Computed values

When the N-Si pair (N_O–Si_Zr) in baddeleyite (ZrO₂) (charge 0, spin 1/2, on the O site with 4 Zr at a mean 2.21 Å, about C1 symmetry, nucleus: Zr with 6 O at 2.03 to 2.26 Å and 1 N at 2.46 Å, 2.46 Å from the atom with the most spin) is calculated with HSE06 hybrid DFT (remark: this charge is never the stable one; the isotropic part lacks core polarization), the Zr-91 spin-dipolar hyperfine constant A_dip (A∥ = A_iso + 2A_dip) is -2.91 MHz.